formula  case  theory  remark  result
vacancy of Mo beside O on Te's site in free-standing monolayer 2H-MoTe2  -  HSE06  a lower bound, as the guest's own compounds aren't counted; not checked against measurements  formation energy when neutral (Mo-rich, with O from O2 gas) 1.99 eV; formation energy when neutral (Te-rich, with O from O2 gas) 1.49 eV
slab model of the tetragonal HfO<sub>2</sub> (110) surface (P42/nmc, free-standing, 6 cation layers)  Miller indices referred to a 3.6 × 3.6 × 5.2 Å cell, 1×2 surface cell, clean surfaces, symmetry-constrained  r2SCAN+rVV10  not checked against measurements; keeps its phase only while its symmetry is held  energy above the lowest structure found for this film 169 meV per cation